Calculated properties

hydroxylated hexagonal La2O3(0001), with 10.0 OH per nm², reaction HfCl4 → HfCl3* + Cl* at a full inhibitor layer of butanethiol (bound by BuSH + OH* → C4H9S* + H2O; 5.8 per nm²), less one molecule per cell,, 1.20 nm² cell, gas at 10 Pa / transition-state theory on HSE06-D3(BJ)//r2SCAN+rVV10 (remark: not checked against measurements; from a constrained structure, not a true saddle; other bonds change too; the inhibitors move aside, over an unknown barrier; the slab has a lower form; the surface has many forms, and lower ones may exist; the top may be a constrained point on the way into the layer; with estimated vibrations) / log10 of the rate constant of the reaction from the adsorbed state in s⁻¹ (250 °C): 8.2
amorphous HfO2 with 6.7 OH per nm², reaction O-[C3H9Si]* + Hf(NO3)4 → O-Hf(NO3)3* + [C3H9Si]NO3 at a full inhibitor layer of (dimethylamino)trimethylsilane (bound by SiMe3(NMe2) + H* → SiC3H9* + C2H7N; 2.5 per nm²), less one molecule per cell,, 1.19 nm² cell, gas at 10 Pa / transition-state theory on rev-vdW-DF2//r2SCAN+rVV10 (remark: not checked against measurements; one patch of a glass that a learned potential made; with estimated vibrations) / log10 of the rate constant of the reaction from the adsorbed state in s⁻¹ (250 °C): -5.2
pristine W(110), reaction HfCp(NMe2)3 → C11H22HfN3* + H* (by C-H scission; HfCp(NMe2)3 = (cyclopentadienyl)tris(dimethylamido)hafnium) at a full inhibitor layer of hexanethiol (bound by HexSH → C6H13S* + ½ H2; 6.1 per nm²), lateral cell area 1.48 nm², under 10 Pa of gas / transition-state theory on r2SCAN+rVV10 (remark: not checked against measurements; from a constrained structure, not a true saddle; other bonds change too; the inhibitors move aside, over an unknown barrier; with estimated vibrations) / log10 of the rate constant of the reaction from the adsorbed state in s⁻¹ (250 °C): -100.8
amorphous SiO2 surface with an OH density of 4.1 nm⁻², reaction O-H* + AlH3(NMe3) → O-AlH2(NMe3)* + H2 (AlH3(NMe3) = trihydrido(trimethylamine)aluminium) at a full inhibitor layer of (dimethylamino)trimethylsilane (bound by SiMe3(NMe2) + H* → SiC3H9* + C2H7N; 2.8 per nm²), lateral cell area 1.45 nm², under 10 Pa of gas / transition-state theory on rev-vdW-DF2//r2SCAN+rVV10 (remark: not checked against measurements; one patch of a glass that a learned potential made; the slab has a lower form; with estimated vibrations) / log10 of the rate constant of the reaction from the adsorbed state in s⁻¹ (250 °C): 0.5
pristine TiN(100), reaction [C4H9S]* + Ru(EtCp)(NC4H4) → EtCp* + [C4H9S]Ru(NC4H4) (Ru(EtCp)(NC4H4) = (ethylcyclopentadienyl)(pyrrolyl)ruthenium) at a full inhibitor layer of butanethiol (bound by BuSH → C4H9S* + ½ H2; 5.6 per nm²), lateral cell area 1.78 nm², under 10 Pa of gas / transition-state theory on rev-vdW-DF2//r2SCAN+rVV10 (remark: not checked against measurements; from a constrained structure, not a true saddle; its electronic state is in doubt; the reference layer relaxed to a lower form; with estimated vibrations) / log10 of the rate constant of the reaction from the adsorbed state in s⁻¹ (250 °C): -70.4
amorphous MoO3 with 4.1 OH per nm² (a model of molybdenum's native oxide), reaction Ru(EtCp)2 → C14H17Ru* + H* (by C-H scission; Ru(EtCp)2 = bis(ethylcyclopentadienyl)ruthenium) at a full inhibitor layer of aniline (bound by aniline + OH* → C6H6N* + H2O; 2.7 per nm²), less one molecule per cell,, 1.46 nm² cell, gas at 10 Pa / transition-state theory on optB88-vdW//r2SCAN+rVV10 (remark: not checked against measurements; from a constrained structure, not a true saddle; its electronic state is in doubt; one patch of a glass that a learned potential made; with estimated vibrations) / log10 of the rate constant of the reaction from the adsorbed state in s⁻¹ (250 °C): 1.0
pristine Ru(0001), reaction [C8H17S]* + Hf(NMe2)4 → NMe2* + [C8H17S]Hf(NMe2)3 (Hf(NMe2)4 = tetrakis(dimethylamido)hafnium) at a full inhibitor layer of 1-octanethiol (bound by OctSH → C8H17S* + ½ H2; 5.7 per nm²), less one molecule per cell,, lateral cell area 1.57 nm², under 10 Pa of gas / transition-state theory on optB88-vdW//r2SCAN+rVV10 (remark: not checked against measurements; from a constrained structure, not a true saddle; the reference layer relaxed to a lower form; with estimated vibrations) / log10 of the rate constant of the reaction from the adsorbed state in s⁻¹ (250 °C): -37.8
pristine Cu(111), reaction [C4H9S]* + AlH3(NMe3) → [C4H9S]AlH3* + NMe3 (AlH3(NMe3) = trihydrido(trimethylamine)aluminium) at a full inhibitor layer of butanethiol (bound by BuSH → C4H9S* + ½ H2; 6.1 per nm²), lateral cell area 1.48 nm², under 10 Pa of gas / transition-state theory on optB88-vdW//r2SCAN+rVV10 (remark: not checked against measurements; a higher saddle may lie on the way; with estimated vibrations) / log10 of the rate constant of the reaction from the adsorbed state in s⁻¹ (250 °C): -11.6
β-Si3N4(0001) with 6.0 OH/nm² and 6.0 NH/nm², reaction N-H* + Ru(C6H6)(chd) → N-Ru(C6H6)(chd·H)* (Ru(C6H6)(chd) = (benzene)(1,3-cyclohexadiene)ruthenium), lateral cell area 1.50 nm², under 10 Pa of gas / transition-state theory on ωB97M-V//r2SCAN+rVV10 (remark: r2SCAN+rVV10 missed its lab check on sticking probabilities; a higher saddle may lie on the way; a lower path may exist; a spin crossing wasn't calculated; other bonds change too; the saddle may be that of another motion; the slab has a lower form; with estimated vibrations) / log10 of the rate constant of the reaction from the adsorbed state in s⁻¹ (250 °C): -15.3
Ge(100)-(2×1), with one H on each dimer atom, reaction Ge-H* + SnCl4 → Ge-SnCl3* + HCl, 1.28 nm² cell, gas at 10 Pa / transition-state theory on HSE06-D3(BJ)//r2SCAN+rVV10 (remark: r2SCAN+rVV10 missed its lab check on sticking probabilities; an approximate top, which may be no true saddle) / log10 of the rate constant of the reaction from the adsorbed state in s⁻¹ (250 °C): 2.3
wurtzite-structure (B4) CoO(0001) with 5.7 bridging OH per nm², standing in for the native oxide of cobalt, reaction Ru(tmm)(CO)3 → Ru(tmm)(CO)2* + CO (Ru(tmm)(CO)3 = tricarbonyl(trimethylenemethane)ruthenium) at a full inhibitor layer of butanethiol (bound by BuSH + OH* → C4H9S* + H2O; 5.7 per nm²), less one molecule per cell,, lateral cell area 1.40 nm², under 10 Pa of gas / transition-state theory on rev-vdW-DF2//r2SCAN+rVV10 (remark: not checked against measurements; a higher saddle may lie on the way; this method nearly closes the oxide's gap; with estimated vibrations) / log10 of the rate constant of the reaction from the adsorbed state in s⁻¹ (250 °C): -20.6
pristine Mo(110), reaction AlCl3 → AlCl* + Cl* + Cl* (in which further bonds part too), lateral cell area 1.12 nm², under 10 Pa of gas / transition-state theory on optB88-vdW//r2SCAN+rVV10 (remark: r2SCAN+rVV10 missed its lab check on sticking probabilities; the saddle may be that of another motion; with estimated vibrations) / log10 of the rate constant of the reaction from the adsorbed state in s⁻¹ (250 °C): 10.0